Q: What does DFT-LDA give for monoclinic NaIn2GaI4 in P2/m?
A: The average volume per atom is 34 Å3/atom.

Q: What does HSE06 hybrid DFT give for monoclinic Fe7Ni3 in C2/m?
A: The total magnetic moment per atom is 2.3 Bohr magnetons per atom.
As measured, Fe0.7Ni0.3 (alloy, fcc, Fm-3m) has a saturation moment per atom of 1.16 μB (powder, 5 K, 5 μm single-crystal particles, magnetization curve extrapolation).

Q: What does r2SCAN meta-GGA give for FeB-type MnB ((010)-plane biaxial strain: -0.75%)?
A: The longest center-to-vertex distance in the B coordination polyhedron is 1.801 Å and the εzz (z normal to the (010) plane) is 0.440 %.

Q: What does r2SCAN meta-GGA give for cubic La2FeScSe6 in Fm-3m (remark: doubtful)?
A: The maximum local spin moment is 0.990 μB.

Q: What does sX-LDA give for Zn2SnGeAs4 in C2?
A: The theoretical energy band gap is 0.7 eV.

Task: estimate the PET-OMat-S (machine-learned potential) result for monoclinic Y2Co2CIn2 in C2/m (under an applied pressure of 5 GPa).
Answer: average volume per atom 18 Å3/atom

Task: estimate the HLE17 result for hexagonal CoIn2 in P6_222 (under an applied pressure of 7.5 GPa).
Answer: electronic density of states near the Fermi level (within about 0.4 eV) 0.735 states/eV per atom

Task: estimate the r2SCAN meta-GGA result for rhombohedral IrCu5 in R32 ((10-10)-plane biaxial strain: -1.5%).
Answer: average volume per atom 12 Å3/atom

Task: estimate the revTPSS result for InSnBi in Pnma (remark: doubtful: it includes the strain energy of another functional's geometry).
Answer: formation energy 0.0 eV atom⁻¹

Q: What does MS1 give for tetragonal Ag2AuAl in P4/mmm?
A: The formation energy is -0.1 eV atom⁻¹.

Q: What does HSE06+D3(BJ) give for monoclinic C10Br8N2 in P2_1/c (remark: doubtful: it includes the strain energy of another functional's geometry)?
A: The formation energy is 0.4 eV atom⁻¹.

Task: estimate the rVV10 result for C5FeO5 in C2/c (at 4.5 GPa).
Answer: minimum optical phonon frequency ω_min at the Γ point (imaginary modes negative) 40.20 cm⁻¹

Task: estimate the r2SCAN meta-GGA result for orthorhombic Sr4Al5Zn in Amm2.
Answer: theoretical energy band gap 0.0 eV

Task: estimate the HSE06 hybrid DFT result for hexagonal MgAl2B6 in P6/mmm.
Answer: electronic density of states near the Fermi level (within about 0.2 eV) 0.076 states/eV per atom

Task: estimate the HSE06 hybrid DFT result for tetragonal ZrAg6Al in P4/mmm.
Answer: average volume per atom 18 Å3/atom

Q: What does HSE06 hybrid DFT give for monoclinic Cs2CaMn2Te4 in C2/m?
A: The theoretical energy band gap is 2.8 eV.

Q: What does r2SCAN+D3(BJ) give for V4SeS3Te4 in Cm?
A: The electronic density of states near the Fermi level (within about 0.4 eV) is 0.461 states/eV per atom, the DOS spin polarization near EF is 51.50 % and the maximum local spin moment is 1.558 μB.

Q: What does PET-OMat-S (machine-learned potential) give for tetragonal Mn2Fe3Pt2Ni3 in P4/mmm (remark: not the ground state)?
A: The minimum optical phonon frequency ω_min at the Γ point (imaginary modes negative) is 48.38 cm⁻¹.

Q: What does SevenNet-l3i5 (machine-learned potential) give for hexagonal Sc3RuCoGa4 in P-6 ((0001)-plane biaxial strain: -0.8%)?
A: The average volume per atom is 16 Å3/atom.

Q: What does GGA-PBEsol give for Mg2HfPb in P4/mmm?
A: The average volume per atom is 21 Å3/atom.

Q: What does BEEF-vdW give for rhombohedral In4GaP4Bi in R3m (remark: doubtful: it includes the strain energy of another functional's geometry)?
A: The formation energy is -0.1 eV atom⁻¹.

Q: What does r2SCAN meta-GGA give for monoclinic Ag2CO3 (uniaxial strain ε = +2% along [001]) (remark: doubtful)?
A: The directionally averaged hole effective mass (harmonic mean) is 1.139 mₑ.

Q: What does GGA-PBEsol give for trigonal Zn6S5Se in P31m?
A: The formation energy is -0.8 eV atom⁻¹.

Task: estimate the PET-MAD-S 1.6 (machine-learned potential) result for BaSrF2 in R-3m.
Answer: average volume per atom 28 Å3/atom